r²SCAN+rVV10 run on amorphous SiO2 surface with 4.1 OH groups per nm², band of the antisymmetric C-H stretch of CH2 bonded to two C (mixed with the antisymmetric C-H stretch of CH2 bonded to C and Si; one mode per cell) at the reacting site before the step O-H* + O-Si(nPr)Cl2* → (O)2Si(nPr)Cl* + HCl (earlier: Si(nPr)Cl3 binds at O-H and loses Cl as HCl), simulation cell of 1.5 nm² (remark: such values missed their lab check in r2SCAN+rVV10; one small patch, and a learned potential made the glass) finished: ν̃_harm = 3062 1/cm, 0→1 transition wavenumber (Morse oscillator estimate) = 2932 1/cm, harmonic wavenumber after deuteration (H → D) = 2267 1/cm